Simulation summary

Within DFT (r2SCAN), Li$_2$PbTa$_2$O$_7$ [I4/mmm] is found to have a hole conductivity effective mass (directional harmonic mean) of 0.987 m₀.

PbGeCl$_2$I$_2$ [R$\bar{3}$m] was studied in LAK, where its calculated minimum direct band gap equals 1.676 eV.

ordered Mg$_{0.2}$Hg$_{0.8}$S [I$\bar{4}$] (+3% uniaxial strain along [110]) was studied in PET-MAD-S 1.6+D3(BJ) (machine-learned potential), where its energy relative to the unstrained structure equals 1.810 meV atom⁻¹ and its uniaxial normal stress (compression negative) equals 0.864 GPa.

Within DFT-PBEsol, B1 ScN (-2% biaxial strain in the (001) plane) is found to have a density of electronic states g(E) within roughly 0.2 eV on either side of the Fermi level of 0.033 states/eV per atom, an energy relative to the unstrained structure of 14.93 meV atom⁻¹ and an average in-plane stress (tensile positive) of -10.99 GPa.